DFT results

BaCoP2O7 [P-1], Ge substituting for P (site 1 of 2), 1 in 12
functional: DFT (r2SCAN)
remark: doubtful
substitution energy: 3.75 eV

monoclinic Pd3SrP [No. 12], Cd replacing Pd (12-fold site), on 1 of 18 sublattice sites
functional: r2SCAN-L
remark: doubtful: it includes the strain energy of another functional's geometry
substitution energy: 0.69 eV